Q: What does revPBE give for TlCl in Pm-3m?
A: The highest phonon at Γ with LO-TO splitting is 137 cm⁻¹ and the LO phonon at Γ is 137 cm⁻¹.
When it is measured, the zone-centre LO phonon is 159 cm⁻¹.

Q: What does HSE06+D3 give for hexagonal magnesium diboride (remark: the same as without the splitting, since it is a metal in HSE06+D3)?
A: The highest phonon at Γ with LO-TO splitting is 752 cm⁻¹.

Q: What does hybrid DFT (HSE06) give for B1 silver fluoride?
A: The highest phonon at Γ with LO-TO splitting is 290 cm⁻¹ and the LO phonon at Γ is 290 cm⁻¹.
As measured, AgF (Fm-3m) has a zone-centre LO phonon of 9.6 THz (NaCl structure).

Task: estimate the PBE+D3 result for cubic strontium titanate.
Answer: highest phonon at Γ with LO-TO splitting 757 cm⁻¹

Q: What does optB86b-vdW give for MAX-phase V₂GeC (remark: the same as without the splitting, since it is a metal in optB86b-vdW)?
A: The highest phonon at Γ with LO-TO splitting is 682 cm⁻¹.

Task: estimate the RPBE result for potassium lead chloride in P2₁/c.
Answer: highest phonon at Γ with LO-TO splitting 213 cm⁻¹

Q: What does r2SCAN+D4 give for spinel zinc chromite (remark: with HSE06's ε∞)?
A: The highest phonon at Γ with LO-TO splitting is 720 cm⁻¹.

Task: estimate the DFT (LDA) result for rock-salt rubidium iodide.
Answer: highest phonon at Γ with LO-TO splitting 109 cm⁻¹ and LO phonon at Γ 109 cm⁻¹
Experimentally, RbI (Fm-3m) has a zone-centre LO phonon of 103 cm⁻¹ (infrared reflectivity oscillator fit).

Task: estimate the PBE0 result for rock-salt LaS in Fm-3m (remark: the same as without the splitting, since it is a metal in PBE0).
Answer: highest phonon at Γ with LO-TO splitting 265 cm⁻¹

Task: estimate the PBE+U result for cubic cobalt(II,III) oxide.
Answer: highest phonon at Γ with LO-TO splitting 675 cm⁻¹

Q: What does r2SCANh give for hexagonal copper(II) sulfide (remark: the same as without the splitting, since it is a metal in r²SCANh)?
A: The highest phonon at Γ with LO-TO splitting is 485 cm⁻¹.

Q: What does DFT (LDA) give for pyrochlore lanthanum hafnate?
A: The highest phonon at Γ with LO-TO splitting is 764 cm⁻¹.